Task: estimate the DFT (r2SCAN) result for triclinic Zn4GeAs4 (P1).
Answer: computed energy gap 0.00 eV

Q: What does hybrid DFT (HSE06) give for cubic Li3Lu3Te2O12 (Ia-3d)?
A: The computed energy gap is 5.37 eV.

Q: What does hybrid DFT (HSE06) give for trigonal Mg2ZnSb2 (P3m1) (remark: without spin-orbit coupling)?
A: The computed energy gap is 0.26 eV.

Measurements on In2O3 (bixbyite) find an optical gap of 3.7 eV (onset of strong direct absorption, not the fundamental gap, optical absorption).
Task: estimate the hybrid DFT (HSE06) result for monoclinic In2O3 (C2/m).
Answer: computed energy gap 2.52 eV